DFT results

Task: estimate the r2SCAN result for Mn2Co4GaSi in R-3m, no. 166.
Answer: states at the Fermi level per eV per atom of its element (Mn 3d) 0.49, states at the Fermi level per eV per atom of its element (Co 3d) 0.42, states at the Fermi level per eV per atom of its element (Ga 4s) 0.016, states at the Fermi level per eV per atom of its element (Ga 4p) 0.13 and states at the Fermi level per eV per atom of its element (Si 3p) 0.14

Q: What does r2SCAN give for LaHfCo in P4/nmm, no. 129?
A: The states at the Fermi level per eV per atom of its element (La 5d) is 0.91, the states at the Fermi level per eV per atom of its element (La 4f) is 0.096, the states at the Fermi level per eV per atom of its element (Hf 5d) is 0.74 and the states at the Fermi level per eV per atom of its element (Co 3d) is 0.54.

Q: What does r2SCAN give for Sr2MgGa in P4/mmm, no. 123?
A: The states at the Fermi level per eV per atom of its element (Sr 4d) is 0.62, the states at the Fermi level per eV per atom of its element (Ga 4s) is 0.044 and the states at the Fermi level per eV per atom of its element (Ga 4p) is 0.80.

Task: estimate the r2SCAN result for cobalt (Co) in Fm-3m, no. 225.
Answer: states at the Fermi level per eV per atom of its element (Co 3d) 0.53

Task: estimate the r2SCAN result for La6CoRh2Au in R3, no. 146.
Answer: states at the Fermi level per eV per atom of its element (La 5d) 0.91, states at the Fermi level per eV per atom of its element (La 4f) 0.093, states at the Fermi level per eV per atom of its element (Co 3d) 0.42, states at the Fermi level per eV per atom of its element (Rh 4d) 0.20 and states at the Fermi level per eV per atom of its element (Au 5d) 0.062

Q: What does r2SCAN give for Ba3Pd4Zn2In2 in P-3m1?
A: The states at the Fermi level per eV per atom of its element (Ba 5d) is 0.42, the states at the Fermi level per eV per atom of its element (Pd 4d) is 0.11, the states at the Fermi level per eV per atom of its element (Zn 3d) is 0.004, the states at the Fermi level per eV per atom of its element (In 5s) is 0.065 and the states at the Fermi level per eV per atom of its element (In 5p) is 0.48.

Q: What does r2SCAN give for Zr4NSe5 in C2/m, no. 12?
A: The states at the Fermi level per eV per atom of its element (Zr 4d) is 0.56, the states at the Fermi level per eV per atom of its element (N 2p) is 0.035 and the states at the Fermi level per eV per atom of its element (Se 4p) is 0.14.

Task: estimate the r2SCAN result for LiNpTiS4 in Imma, no. 74.
Answer: states at the Fermi level per eV per atom of its element (Np 6d) 0.056, states at the Fermi level per eV per atom of its element (Np 5f) 0.86, states at the Fermi level per eV per atom of its element (Ti 3d) 0.60 and states at the Fermi level per eV per atom of its element (S 3p) 0.060

Q: What does r2SCAN give for Pd3Au2Ge in Cmmm?
A: The states at the Fermi level per eV per atom of its element (Pd 4d) is 0.28, the states at the Fermi level per eV per atom of its element (Au 5d) is 0.10, the states at the Fermi level per eV per atom of its element (Ge 4s) is 0.10 and the states at the Fermi level per eV per atom of its element (Ge 4p) is 0.41.

Q: What does r²SCAN+rVV10 give for KAmPo2 in R-3m, no. 166?
A: The states at the Fermi level per eV per atom of its element (Am 6d) is 0.12, the states at the Fermi level per eV per atom of its element (Am 5f) is 1.91 and the states at the Fermi level per eV per atom of its element (Po 6p) is 0.58.

Task: estimate the r2SCAN result for Sc2Ag2In in P4/mbm.
Answer: states at the Fermi level per eV per atom of its element (Sc 3d) 1.02, states at the Fermi level per eV per atom of its element (Ag 4d) 0.049, states at the Fermi level per eV per atom of its element (In 5s) 0.027 and states at the Fermi level per eV per atom of its element (In 5p) 0.36

Task: estimate the r²SCAN+rVV10 result for SrNpAs2 in R-3m, no. 166.
Answer: states at the Fermi level per eV per atom of its element (Sr 4d) 0.083, states at the Fermi level per eV per atom of its element (Np 6d) 0.14, states at the Fermi level per eV per atom of its element (Np 5f) 0.78, states at the Fermi level per eV per atom of its element (As 4s) 0.007 and states at the Fermi level per eV per atom of its element (As 4p) 0.12

Q: What does r2SCAN give for La3Ta2P2N4 in I4/mmm?
A: The states at the Fermi level per eV per atom of its element (La 5d) is 0.11, the states at the Fermi level per eV per atom of its element (La 4f) is 0.044, the states at the Fermi level per eV per atom of its element (Ta 5d) is 0.36, the states at the Fermi level per eV per atom of its element (P 3p) is 0.13 and the states at the Fermi level per eV per atom of its element (N 2p) is 0.029.

Task: estimate the r2SCAN result for Pd8ZnSb2 in Immm, no. 71.
Answer: states at the Fermi level per eV per atom of its element (Pd 4d) 0.20, states at the Fermi level per eV per atom of its element (Zn 3d) 0.005, states at the Fermi level per eV per atom of its element (Sb 5s) 0.055 and states at the Fermi level per eV per atom of its element (Sb 5p) 0.33

Q: What does r2SCAN give for Na3CoMn3S8 in R-3m, no. 166?
A: The states at the Fermi level per eV per atom of its element (Co 3d) is 0.20, the states at the Fermi level per eV per atom of its element (Mn 3d) is 0.60 and the states at the Fermi level per eV per atom of its element (S 3p) is 0.32.

Q: What does r2SCAN give for La2Ni2Ag in P4/mbm, no. 127?
A: The states at the Fermi level per eV per atom of its element (La 5d) is 1.02, the states at the Fermi level per eV per atom of its element (La 4f) is 0.088, the states at the Fermi level per eV per atom of its element (Ni 3d) is 0.40 and the states at the Fermi level per eV per atom of its element (Ag 4d) is 0.052.

Task: estimate the r2SCAN result for Sc6GeAs5 in C2/m, no. 12.
Answer: states at the Fermi level per eV per atom of its element (Sc 3d) 0.18, states at the Fermi level per eV per atom of its element (Ge 4s) 0.002, states at the Fermi level per eV per atom of its element (Ge 4p) 0.66, states at the Fermi level per eV per atom of its element (As 4s) 0.002 and states at the Fermi level per eV per atom of its element (As 4p) 0.18

Task: estimate the r2SCAN result for NbPtGe in P-62m.
Answer: states at the Fermi level per eV per atom of its element (Nb 4d) 0.69, states at the Fermi level per eV per atom of its element (Pt 5d) 0.16, states at the Fermi level per eV per atom of its element (Ge 4s) 0.010 and states at the Fermi level per eV per atom of its element (Ge 4p) 0.037

Q: What does r2SCAN give for Ni3RuSi4 in Pm, no. 6?
A: The states at the Fermi level per eV per atom of its element (Ni 3d) is 0.23, the states at the Fermi level per eV per atom of its element (Ru 4d) is 0.23 and the states at the Fermi level per eV per atom of its element (Si 3p) is 0.12.

Task: estimate the r2SCAN result for TiMn2Fe in F-43m, no. 216.
Answer: states at the Fermi level per eV per atom of its element (Ti 3d) 0.15, states at the Fermi level per eV per atom of its element (Mn 3d) 0.11 and states at the Fermi level per eV per atom of its element (Fe 3d) 0.069

Q: What does r2SCAN give for Zr2Zn2In in P4/mbm, no. 127?
A: The states at the Fermi level per eV per atom of its element (Zr 4d) is 0.80, the states at the Fermi level per eV per atom of its element (Zn 3d) is 0.015, the states at the Fermi level per eV per atom of its element (In 5s) is 0.012 and the states at the Fermi level per eV per atom of its element (In 5p) is 0.086.

Q: What does r²SCAN+rVV10 give for BaLa3S4 in P6_3/mmc, no. 194?
A: The states at the Fermi level per eV per atom of its element (Ba 5d) is 0.44, the states at the Fermi level per eV per atom of its element (La 5d) is 0.80, the states at the Fermi level per eV per atom of its element (La 4f) is 0.18 and the states at the Fermi level per eV per atom of its element (S 3p) is 0.056.

Q: What does r2SCAN give for MgIn5S8 in F-43m, no. 216?
A: The states at the Fermi level per eV per atom of its element (In 5s) is 0.23, the states at the Fermi level per eV per atom of its element (In 5p) is 0.075 and the states at the Fermi level per eV per atom of its element (S 3p) is 0.10.

Task: estimate the r2SCAN result for NiCuAl2 in Fm-3m, no. 225.
Answer: states at the Fermi level per eV per atom of its element (Ni 3d) 0.24, states at the Fermi level per eV per atom of its element (Cu 3d) 0.061 and states at the Fermi level per eV per atom of its element (Al 3p) 0.20

Task: estimate the r2SCAN result for Mg2IrP in Amm2.
Answer: states at the Fermi level per eV per atom of its element (Ir 5d) 0.51 and states at the Fermi level per eV per atom of its element (P 3p) 0.59

Q: What does r²SCAN+rVV10 give for AgGeTe4 in P2_1/m, no. 11?
A: The states at the Fermi level per eV per atom of its element (Ag 4d) is 0.27, the states at the Fermi level per eV per atom of its element (Ge 4s) is 0.051, the states at the Fermi level per eV per atom of its element (Ge 4p) is 0.090, the states at the Fermi level per eV per atom of its element (Te 5s) is 0.016 and the states at the Fermi level per eV per atom of its element (Te 5p) is 0.53.

Task: estimate the r2SCAN result for ScMgPtZn in F-43m, no. 216.
Answer: states at the Fermi level per eV per atom of its element (Sc 3d) 0.95, states at the Fermi level per eV per atom of its element (Pt 5d) 0.19 and states at the Fermi level per eV per atom of its element (Zn 3d) 0.011

Q: What does r2SCAN give for Pd9Ga2Sn in P4/mmm, no. 123?
A: The states at the Fermi level per eV per atom of its element (Pd 4d) is 0.79, the states at the Fermi level per eV per atom of its element (Ga 4s) is 0.22, the states at the Fermi level per eV per atom of its element (Ga 4p) is 0.17, the states at the Fermi level per eV per atom of its element (Sn 5s) is 0.17 and the states at the Fermi level per eV per atom of its element (Sn 5p) is 0.22.

Task: estimate the r2SCAN result for Ba2In6Ge3 in P-62m, no. 189.
Answer: states at the Fermi level per eV per atom of its element (Ba 5d) 0.40, states at the Fermi level per eV per atom of its element (In 5s) 0.17, states at the Fermi level per eV per atom of its element (In 5p) 0.25, states at the Fermi level per eV per atom of its element (Ge 4s) 0.096 and states at the Fermi level per eV per atom of its element (Ge 4p) 0.40

Task: estimate the r2SCAN result for Cu2Au3In in Cmmm, no. 65.
Answer: states at the Fermi level per eV per atom of its element (Cu 3d) 0.11, states at the Fermi level per eV per atom of its element (Au 5d) 0.086, states at the Fermi level per eV per atom of its element (In 5s) 0.14 and states at the Fermi level per eV per atom of its element (In 5p) 0.38

Q: What does r²SCAN+rVV10 give for Ba4TeI4 in C2/m?
A: The states at the Fermi level per eV per atom of its element (Ba 5d) is 0.90, the states at the Fermi level per eV per atom of its element (Te 5s) is 0.001, the states at the Fermi level per eV per atom of its element (Te 5p) is 0.035 and the states at the Fermi level per eV per atom of its element (I 5p) is 0.041.

Q: What does r2SCAN give for Au2In3 in P63/mmc?
A: The states at the Fermi level per eV per atom of its element (Au 5d) is 0.072, the states at the Fermi level per eV per atom of its element (In 5s) is 0.092 and the states at the Fermi level per eV per atom of its element (In 5p) is 0.40.